First-principles data

strontium phosphide Sr3P4 in Fdd2, #43 | the Bethe-Salpeter equation for an X-ray absorption spectrum (on r2SCAN's bands) (remark: at one of P's 2 sites) | X-ray absorption cross section at the first maximum of the phosphorus K edge from the Bethe–Salpeter equation 0.29 Mb
potassium lithium phosphide KLi2P in Pmmn, #59 | the Bethe-Salpeter equation for an X-ray absorption spectrum (on r2SCAN's bands) | X-ray absorption cross section at the first maximum of the phosphorus K edge from the Bethe–Salpeter equation 0.19 Mb
CdSiP2 chalcopyrite | the Bethe-Salpeter equation for an X-ray absorption spectrum (on r2SCAN's bands) | X-ray absorption cross section at the first maximum of the phosphorus K edge from the Bethe–Salpeter equation 0.27 Mb
CaH2P2O7 in C2/c, #15 | the Bethe-Salpeter equation for an X-ray absorption spectrum (on r2SCAN's bands) | X-ray absorption cross section at the first maximum of the phosphorus K edge from the Bethe–Salpeter equation 1.07 Mb
zinc-blende AlP in F-43m | the Bethe-Salpeter equation for an X-ray absorption spectrum (on r2SCAN's bands) | X-ray absorption cross section at the first maximum of the phosphorus K edge from the Bethe–Salpeter equation 0.29 Mb
Cs2PSe5 in P-1, #2 | the Bethe-Salpeter equation for an X-ray absorption spectrum (on r2SCAN's bands) | X-ray absorption cross section at the first maximum of the phosphorus K edge from the Bethe–Salpeter equation 0.57 Mb
ordered Mg0.5Zn0.5SiP2 in I-4, #82 | the Bethe-Salpeter equation for an X-ray absorption spectrum (on r2SCAN's bands) | X-ray absorption cross section at the first maximum of the phosphorus K edge from the Bethe–Salpeter equation 0.24 Mb
Ca3AsP2 in P-62m, #189 | the Bethe-Salpeter equation for an X-ray absorption spectrum (on r2SCAN's bands) | X-ray absorption cross section at the first maximum of the phosphorus K edge from the Bethe–Salpeter equation 0.23 Mb